r2SCAN meta-GGA run on TaSrBa2O6 (No. 12) finished: magnon stiffness = 646 meV Å², A_exch = 1.6 pJ/m
r2SCAN meta-GGA run on AuPt4Pd4 (No. 139) finished: magnon stiffness = 571 meV Å², A_exch = 4.9 pJ/m
r2SCAN meta-GGA run on AlMn2V3 (No. 99) finished: magnon stiffness = 2000 meV Å², A_exch = 26 pJ/m
r2SCAN meta-GGA run on FeCrVSi (No. 216) finished: magnon stiffness = 1570 meV Å², A_exch = 14 pJ/m
r2SCAN meta-GGA run on YCu3Ti4O12 (Im-3) finished: magnon stiffness = 499 meV Å², A_exch = 2.0 pJ/m
r2SCAN meta-GGA run on Rh2CaBa3O9 (No. 164) finished: magnon stiffness = 170 meV Å², A_exch = 1.3 pJ/m
r2SCAN meta-GGA run on ZrNi4Ru (F-43m) finished: magnon stiffness = 423 meV Å², A_exch = 6.0 pJ/m
r2SCAN meta-GGA run on Cu2TlK2Cl6 (No. 12) finished: magnon stiffness = 128 meV Å², A_exch = 0.17 pJ/m
r2SCAN meta-GGA run on Cr2PtMnO8 (No. 65) finished: magnon stiffness = 1250 meV Å², A_exch = 4.3 pJ/m
r2SCAN meta-GGA run on Pt3NiK2O6 (No. 166) finished: magnon stiffness = 140 meV Å², A_exch = 1.1 pJ/m
r2SCAN meta-GGA run on MgTiCuIn (P4mm) finished: magnon stiffness = 352 meV Å², A_exch = 2.0 pJ/m
r2SCAN meta-GGA run on Co4Zr4Y5 (No. 87) finished: magnon stiffness = 675 meV Å², A_exch = 3.1 pJ/m